{"formula": "tetragonal BiLiMg", "sg": "P4/nmm", "xc": "r2SCAN meta-GGA", "electronic DOS in a window of about ±0.2 eV centered on the Fermi energy [states/eV per atom]": 0.166}
{"formula": "Zr3NiSi4", "sg": "Pm", "xc": "DFT (PBE)", "electronic DOS in a window of about ±0.2 eV centered on the Fermi energy [states/eV per atom]": 0.564}